First-principles data

| Compound | Symmetry | Theory | Result |
|---|---|---|---|
| Cr$_{3}$K$_{2}$F$_{9}$ | Amm2 | r2SCAN+U | mass density 3.33 g cm⁻³; formation energy with respect to competing phases 21 meV atom⁻¹ |
| TaHg$_{2}$NaF$_{6}$ | Fm$\bar{3}$m | r2SCAN meta-GGA | mass density 6.34 g cm⁻³; formation energy with respect to competing phases 133 meV atom⁻¹; cohesion energy 4.17 eV/atom |
| LaPtAlSi2 | I4mm | r2SCAN meta-GGA | mass density 7.27 g cm⁻³; cohesion energy 5.39 eV/atom; total DOS at the Fermi energy 0.34 per eV per atom |
| LuTeF | Pnma | r2SCAN+rVV10 | mass density 7.66 g cm⁻³; formation energy with respect to competing phases 26 meV atom⁻¹; cohesion energy 5.47 eV/atom |
| C$_{3}$H$_{4}$Se$_{2}$ | P$\bar{1}$ | r2SCAN+rVV10 | mass density 2.62 g cm⁻³; formation energy with respect to competing phases 345 meV atom⁻¹; cohesion energy 4.01 eV/atom |
| Mn$_{2}$Mg$_{4}$SiO$_{8}$ | I4/mmm | r2SCAN+U | mass density 3.94 g cm⁻³; formation energy with respect to competing phases 83 meV atom⁻¹ |
| SnMgNa$_{2}$Se$_{4}$ | Pmn2$_{1}$ | r2SCAN+rVV10 | mass density 3.54 g cm⁻³; cohesion energy 3.32 eV/atom |
| NbNiTe$_{2}$ | Pmna | r2SCAN meta-GGA | mass density 7.09 g cm⁻³; formation energy with respect to competing phases -32 meV atom⁻¹; cohesion energy 4.40 eV/atom; total DOS at the Fermi energy 0.52 per eV per atom |